First-principles data

Task: estimate the r2SCAN result for Li$_{4}$RhF$_{7}$ (lithium rhodium fluoride) (F-43m, No. 216).
Answer: 4d orbital population per Rh atom (occupied states) 7.0, rhodium 4d band centre (filled states only, valence band top at zero) -1.67 eV, 2p orbital population per F atom (occupied states) 5.7 and fluorine 2p band centre (filled states only, valence band top at zero) -4.03 eV